First-principles data

| crystal | symmetry | functional | result |
|---|---|---|---|
| Bi1 Hf8 O32 Zr7 | P1 | hybrid DFT (HSE06) | calculated band gap 1.50 eV |
| Al1 Sb1 Te1 Zn1 | Cc | DD-r²SCANH with spin-orbit coupling | excess of the least direct gap over the band gap by DD-r2SCANH 0.07 eV |
| Ca1 K3 Mn4 O16 Sr1 Y3 | Pm | DFT (r2SCAN) | volume 12.4 Å³/atom |
| Ca1 Li2 Mg1 N4 Si1 Sr1 | P2$_{1}$/m | HSEsol | net moment 0.00 μB/atom |